{"compound": "rhombohedral CaCrF6", "space_group": "R-3, #148", "method": "LDA+U", "max. atomic spin moment m_s [μB]": 1.728}
{"compound": "cubic Zr12In2BiPb", "space_group": "Fm-3, #202", "method": "DFT-r2SCAN", "remark": "doubtful: the average over energy may be far from the value at the Fermi level itself, and can even change the other way", "D(E) averaged from about 0.4 eV below to about 0.4 eV above E_F [states/eV per atom]": 1.152}
{"compound": "rhombohedral LiRuO3", "space_group": "R-3c, #167", "method": "SevenNet-l3i5 (machine-learned potential)", "elastic stiffness c44 [GPa]": 57.12, "Poisson's ratio ν_H in the Hill approximation": 0.350, "longitudinal wave speed c_L in a polycrystal [km s⁻¹]": 6.961, "shear sound speed (polycrystalline) [km s⁻¹]": 3.346, "Debye characteristic temperature from elastic data [K]": 517.6}
{"compound": "trigonal HgPbSe", "space_group": "P3m1, #156", "method": "DFT-r2SCAN", "volume [Å³/atom]": 31.1}